DFT results

Task: estimate the DFT-r2SCAN result for CaYPt2P2 (space group P-3m1).
Answer: unscreened plasma energy of free electrons 4.20 eV, least unscreened plasma energy over polarisations 0.71 eV, lowest plasmon 16.73 eV, plasmonic quality −ε1/ε2 at 633 nm 0.41, sunlight absorbed by an opaque piece 48 % and daylight through a 10 nm film 53 %

Q: What does DFT-r2SCAN give for LiMgPd2Al2 (space group P-3m1)?
A: The unscreened plasma energy of free electrons is 5.99 eV, the least unscreened plasma energy over polarisations is 5.79 eV, the lowest plasmon is 2.46 eV, the width of clear window above plasmon is 0.00 eV, the plasmonic quality −ε1/ε2 at 633 nm is 1.4 and the sunlight absorbed by an opaque piece is 34 %.